Calculated properties

GW (G0W0 from PBE) gives ordered Sc0.75Al0.25N in Cmmm, orthorhombic a computed energy gap of 1.0 eV.
PBEsol+SOC gives Ga2AlP3 in Cm, monoclinic a computed energy gap of 1.4 eV.
B3PW91 gives K4AgAuSbAs in Cm, monoclinic a computed energy gap of 2.0 eV.
PBEsol gives ZrMoCS in P3m1, trigonal (P3m1 ordered phase, 50% dissimilar pairs) a computed energy gap of 0.0 eV.
LDA predicts that RbBiO2 in R-3m, rhombohedral has a computed energy gap of 0.8 eV.
PBE predicts that cubic antiperovskite Mn3ZnC (spin polarization neglected) has a computed energy gap of 0.0 eV.
HSE06 predicts that Cu2O (copper(I) oxide) in Pn-3m, cubic (under biaxial strain of +2.4% in the (110) plane, other dimensions fixed) has a computed energy gap of 1.8 eV. Experimentally, unstrained Cu2O (Pn-3m) has a band gap of 2.2 eV (direct).
HSE06@PBE predicts that ordered WSe0.5Te1.5 in P3m1, trigonal has a computed energy gap of 1.0 eV.